Simulation summary

## NbSe2Br2 (space group P-1)
HSE06+D3 results
magnetic moment: 0.00 μB/atom

## TlCuSc2Se4 (space group R3m)
DFT-r2SCAN results
formation energy: -1.36 eV/atom

## PdIn (space group Pm-3m)
DFT-PBE results
density: 10.17 g/cm³
energy above competing phases: 13 meV/atom
cohesive energy: 3.50 eV/atom
states at Fermi level: 0.40 per eV per atom

## BaAgSeF (space group Cmme)
DFT-HSE06 results
calculated band gap: 2.97 eV

## Fe3GeTe2 (space group P63/mmc), (0001) surface
r2SCAN+rVV10 results
surface energy: 0.21 J/m2

## oxygen in −1%-strained Al48N48
HSE (32% exact exchange) results
energy over the unstrained binaries: 14 meV per cation

## BaGaSi (space group P-6m2), (0001) face
r2SCAN+rVV10 results
surface energy: 1.10 J/m2

## Mn7Hg2Al10 (space group P4/nmm)
DFT-r2SCAN results
density: 6.03 g/cm³
cohesive energy: 3.35 eV/atom
states at Fermi level: 0.396 per eV per atom

## Hf site in FER silica zeolite containing 0 Ge
PBE-D4 results
binding of H2O: 69.8 kJ/mol
density: 1.97 g/cm³
largest sphere that passes: 4.2 Å

## RhGeTe (space group Pbca), (0 0 1) face
r2SCAN+rVV10 results
surface energy: 0.97 J/m2

## Sc2W3N6 (space group P63/mcm)
DFT-r2SCAN results
magnetic moment: 0.00 μB/atom

## HfO2: polar orthorhombic HfO2 with 1 C and 3 Si added, and 3 Hf removed, structure fd364c
PBEsol results
energy from the start: -0.19 eV

## LiGaP2S6 (space group P312)
DFT-HSE06 results
calculated band gap: 2.46 eV

## Ti3Ge (space group I-4)
DFT-r2SCAN results
remark: the magnetic order is undecided
magnetic moment: 0.00 μB/atom

## lithium-doped ZnTe with a dopant concentration of 10^18.3 cm⁻³, annealed at 450 °C after growth at 1000 °C, an anion share of 0.75 and a hydrogen partial pressure of 10^0 bar
HSE (33% exact exchange) defect and phase energies in mass action results
log10 of the solubility per cm³: 20.46
supersaturation: -0.620 eV

## NiPtSi (space group P-62m), (11-21) face
RPBE results
adsorption energy of C by RPBE: 2.60 eV